Calculated properties

r2SCAN run on InGaZnO4 in a low-density amorphous state at 5.24 g/cm³, 10 O atoms (those within 4 Å of the defect) at an O vacancy (charge 0; the missing O was bonded to 1 In and 2 Zn; nearest metals Zn at 1.6 Å, In at 1.8 Å, Zn at 2.1 Å, Zn at 3.8 Å and In at 4.0 Å) (remark: not checked against measurements; a learned potential made the glass) finished: mean initial-state O 1s binding-energy shift (relative to the same atoms without the defect) = 0.05 eV